Computed values

Crystal & Symmetry & System & Method & Remark & Surface energy [J/m²] \\
\hline
PdSi29N40 & P1 & (010) surface & r²SCAN & may be polar & 2.29 \\
orthorhombic Rb$_{2}$ErCl$_{5}$(001) surface & Pnma, No. 62 & - & r2SCAN+rVV10 & - & 0.18 \\
MgScAlO4 & P21/m & (001) surface & r2SCAN+rVV10 & - & 0.78 \\
monoclinic Ti$_{5}$N$_{2}$(21$\bar{1}$) surface & C2/c, No. 15 & - & r2SCAN+rVV10 & - & 2.64 \\
rhombohedral CdGa$_{4}$As$_{4}$Se(11$\bar{2}$6) surface & R3m, No. 160 & - & r²SCAN & - & 0.71 \\
orthorhombic Zn$_{2}$SnO$_{4}$(210) surface & Pnma, No. 62 & - & r²SCAN & - & 0.67 \\
orthorhombic ordered In$_{0.5}$Al$_{0.5}$O(010) surface & Pbca, No. 61 & - & r²SCAN & - & 0.69 \\
monoclinic GaB$_{15}$As$_{8}$P$_{8}$(010) surface & C2, No. 5 & - & r²SCAN & - & 1.70 \\